Simulation summary

trigonal Mo3ReS7Te (P3m1, No. 156) by rev-vdW-DF2 → average DOS within approximately ±0.4 eV of the Fermi level 0.193 states/eV per atom
trigonal Ga3PAs2 (P3m1, No. 156), neutral antisite P on the As sublattice (site 1 of 2), under -0.75% of biaxial strain in the (0001) plane ({111} on the underlying cubic axes), 24-atom cell, from the pure elements by DFT-PBEsol (remark: doubtful: it includes the strain energy of another functional's geometry) → defect formation enthalpy ΔHf -0.1 eV
Al2TeSe, substitutional As on the Se site in a sheet, 1 in 9 by PBE0@PBE → calculated largest energy gap near the Fermi level 1.419 eV, calculated HOMO-LUMO gap 1.404 eV, net spin magnetisation per cell 1 μB, highest spin magnetic moment among all atomic sites 0.181 μB
cubic VNiSi (F-43m, No. 216), (110)-oriented surface, 9.6 Å film by DFT-PBEsol → γ_surf 2.2 J/m^2
triclinic MoTe4Br (P-1, No. 2) by rVV10 → electron effective mass m* 0.48 m0
cubic perovskite barium tin oxide, substitutional Au on the Ba site, 25% Au by HSE06@PBE → calculated largest energy gap near the Fermi level 1.465 eV, calculated HOMO-LUMO gap 1.465 eV, net spin magnetisation per cell 1 μB, highest spin magnetic moment among all atomic sites 0.448 μB [measured: undoped BaSnO3 (perovskite, Pm-3m): band gap = 3.2 eV]
arsenic (As), slab model of the (11-20) surface, about 10 Å thick by DFT-PBE → workfunction 4.7 eV
B2 MgLu (Pm-3m, No. 221), neutral Lu monovacancy, 32-atom cell, Mg-rich by DFT-r2SCAN → defect formation enthalpy ΔHf 1.5 eV
MgZnO2, slab model of the (11-20) surface, about 8 Å thick ({110} on the underlying cubic axes), with Ge for the outermost Mg by DFT-PBE → CBM depth below vacuum 3.5 eV
1T-hafnium(IV) selenide, freestanding sheet, 2 layers by PBE+D3(BJ) → CBM depth below vacuum 5.0 eV
B3PAsSb (P3m1) by DFT-r2SCAN (remark: doubtful: it includes the strain energy of another functional's geometry) → formation energy 0.0 eV/atom
hexagonal Ir3Co3Al2 (P-6m2, No. 187), substitutional Ni on the Co site, 16.7% Ni by DFT-PBEsol → average DOS within approximately ±0.4 eV of the Fermi level 1.167 states/eV per atom, near-EF spin polarization -34.03 %, highest spin magnetic moment among all atomic sites 1.474 μB
Tm2CdS4 (Fd-3m) by DFT (LDA) → formation energy -1.5 eV/atom
trigonal ScInAlN3 (P3m1, No. 156) by DFT (LDA) → electron effective mass m* 0.51 m0
orthorhombic SrZn2Si2 (Imm2, No. 44) by MACE-MPA-0 (machine-learned potential) (remark: without LO-TO splitting) → highest optical phonon frequency at Γ 290 cm-1
tetragonal niobium monoboride (NbB) (I4/mmm, No. 139) by DFT (LDA) → density ρ 7.312 g/cc, mean nearest-neighbor separation 2.275 Å, average bond length from Nb to its 6 closest atoms 2.275 Å [measured: NbB (Bf, orthorhombic, Cmcm): density = 7.6 g/cm³]